Computed values

We ran r²SCAN on MgMnB4 [P6/mmm] and found that its net moment is 0.0 μB per atom.
When Cu2Zn3 [P-3m1, trigonal] is calculated with r²SCAN, the field gradient Vzz (Cu) is -1.05 ×10²¹ V/m², the field gradient's asymmetry (Cu) is 0.00, the quadrupole coupling size (Cu) is 5.61 MHz and the highest NQR line (Cu) is 2.80 MHz.